Simulation summary

At the SevenNet-0 (machine-learned potential) level, CdZn₃O₂S₂ [C2] shows a cell volume per atom of 17.0 Å³ per atom.